## TiTaSb (I4/mmm), (001) surface, 21.4 Å film
hybrid DFT (HSE06) results
work function: 3.6 eV